Calculated properties

Crystal & Space group & Case & Functional & Remark & Formation energy [eV] \\
\hline
OSSeTi$_{2}$ & P$\bar{6}$m2 & neutral vacant Ti site (VTi) (3-fold site), 30-atom simulation cell, with respect to the elemental phases & rev-vdW-DF2 & - & 2.56 \\
Tl3AsSe3 & R3m & neutral As-on-Se antisite, 28-atom cell, from the pure elements & DFT (r2SCAN) & - & 1.68 \\
Ge$_{7}$Si & R3m & neutral interstitial H atom (H$_\text{i}$), in the silicon-rich limit, using a cell of 32 atoms & DFT-PBE & doubtful & 1.25 \\
La$_{4}$MgOS$_{6}$ & P6$_{3}$mc & neutral Mg-on-La antisite defect (MgLa) (10-fold site), 24-atom simulation cell, with respect to the elemental phases & PBE+D3 & doubtful: it includes the strain energy of another functional's geometry & 4.22 \\
ferroelectric LiO$_{3}$Ta & R3c & neutral vacant O site (VO), 40-atom simulation cell, with respect to the elemental phases & DFT (r2SCAN) & doubtful: it includes the strain energy of another functional's geometry & 6.96 \\
C$_{3}$Hf$_{2}$Zr & P$\bar{3}$m1 & neutral vacant Hf site (VHf), 24-atom simulation cell, with respect to the elemental phases & DFT-PBEsol & - & 9.84 \\
Ge2Sb4SeTe7 & P1 & neutral Te vacancy (site 5 of 7), 28-atom cell, from the pure elements & vdW-DF-cx & doubtful: it includes the strain energy of another functional's geometry & 1.47 \\
Mg2GaAl3O8 & Cm & neutral O vacancy (site 8 of 8), 28-atom cell, from the pure elements & DFT-PBEsol & - & 5.72 \\
YScAlN3 & P3m1 & neutral Y-on-Sc antisite, 24-atom cell, from the pure elements & DFT (LDA) & doubtful: it includes the strain energy of another functional's geometry & 0.60 \\
α-OPb & P4/nmm & neutral interstitial Li atom (Li$_\text{i}$), in the lead-rich limit, using a cell of 32 atoms & PET-OMat-S (machine-learned potential) & doubtful: it includes the strain energy of another functional's geometry & -0.25 \\
GaIn$_{3}$SSe$_{3}$ & P3m1 & neutral Ga interstitial (Ga$_\text{i}$), 32-atom simulation cell, with respect to the elemental phases & PET-OMAD-S+D3(BJ) (machine-learned potential) & - & 1.09 \\
In$_{2}$N$_{5}$Sc$_{3}$ & C2/m & neutral vacant N site (VN) (next to 4 In and 2 Sc), 30-atom simulation cell, with respect to the elemental phases & SCAN & doubtful: it includes the strain energy of another functional's geometry & 2.56 \\
GeSi$_{5}$ & I$\bar{4}$m2 & neutral vacant Ge site (VGe), in the germanium-rich limit, using a cell of 30 atoms & MACE-MPA-0 (machine-learned potential) & - & 2.52 \\
α-AlF$_{3}$ & R$\bar{3}$c & neutral Al interstitial (Al$_\text{i}$), in the fluorine-rich limit, using a cell of 32 atoms & SevenNet-l3i5 (machine-learned potential) & - & 19.61 \\
CoPtCu6 & P4/mmm & neutral Cu-on-Pt antisite, 32-atom cell, from the pure elements & DFT-PBE & - & 0.48 \\
epsilon-CW$_{2}$ & - & neutral interstitial H atom (H$_\text{i}$), in the tungsten-rich limit, using a cell of 27 atoms & DFT-PBEsol & - & 0.31 \\
Mg2TiGeO6 & R3 & neutral Mg-on-Ge antisite, 40-atom cell, from the pure elements & SevenNet-0+D3(BJ) (machine-learned potential) & - & 1.37 \\
calcite (CCaO$_{3}$) & - & neutral vacant C site (VC), 30-atom simulation cell, with respect to the elemental phases & MACE-MPA-0 (machine-learned potential) & - & 7.00 \\
CInZr$_{2}$ MAX phase & P6$_{3}$/mmc & neutral C interstitial (C$_\text{i}$), 32-atom simulation cell, with respect to the elemental phases & DFT-PBEsol & - & 2.25 \\
AlAs$_{6}$Ga$_{5}$ & R3 & neutral As-on-Al antisite defect (AsAl), 48-atom simulation cell, with respect to the elemental phases & DFT (LDA) & doubtful: it includes the strain energy of another functional's geometry & 2.05 \\
C15 Ir$_{2}$Y & - & neutral vacant Y site (VY), in the iridium-rich limit, using a cell of 24 atoms & DFT (r2SCAN) & - & 0.82 \\
Cl$_{2}$Pb & Fm$\bar{3}$m & neutral interstitial Cu atom (Cu$_\text{i}$), in the chlorine-rich limit, using a cell of 24 atoms & DFT-PBE & doubtful: it includes the strain energy of another functional's geometry & 2.47 \\
Ir$_{2}$Si$_{2}$Y & I4/mmm & neutral vacant Y site (VY), 25-atom simulation cell, with respect to the elemental phases & r²SCAN+rVV10 & - & 4.70 \\
CaF$_{4}$Pb & R$\bar{3}$m & neutral vacant Ca site (VCa), -1% biaxial strain in the (0001) plane (cubic {111}), 24-atom supercell, referenced to the pure elements & SevenNet-l3i5 (machine-learned potential) & - & 10.21 \\